Calculated properties

* LuScIn [P4/nmm]: r²SCAN calculated bandgap 0.00 eV
* Al4InPSb4 [I-4, No. 82]: BEEF-vdW average volume per atom 29.3 Å3/atom
* SrBaSbI [R3m, No. 160]: GGA-PBEsol (remark: without LO-TO splitting) highest optical phonon frequency at Γ 125 cm-1
* rubidium potassium telluride RbKTe [P4/nmm, No. 129]: HSE06 calculated bandgap 2.60 eV
* magnesium zinc telluride MgZn5Te6 [P3m1, No. 156]: GGA-PBEsol calculated bandgap 1.26 eV
* Ga2SSe2 [Imm2, No. 44]: mBJ effective mass of electrons 0.26 m_e
* Bi2Ca3Ba3SbH3 [R32, No. 155]: HSE06 highest Γ-point phonon frequency of the simulation cell 773.3 cm-1, BaCaBiH–BaCaSbH mixing energy (P-6m2 endmembers as reference) 0.489 meV per atom
* NaKCs2OAt2 [Immm, No. 71]: AM05 (remark: doubtful) harmonic average of the effective mass of holes over crystal directions 2.503 m_e
* ReAlPb intermetallic [I4mm, No. 107]: r²SCAN (remark: without LO-TO splitting) highest optical phonon frequency at Γ 323 cm-1
* Sc2InAlN4 [R3m], +2.25% biaxial strain in the (0001) plane: r²SCAN energy relative to the unstrained structure 16.38 meV per atom, mean in-plane normal stress in the tension-positive convention 10.55 GPa
* BeHg4Se5 [I-4], +2% biaxial strain in the (001) plane: HSE06 calculated bandgap 0.50 eV
* Li2Sc2STe3 [C2]: MACE-MPA-0 (machine-learned potential) (remark: without LO-TO splitting) highest optical phonon frequency at Γ 301 cm-1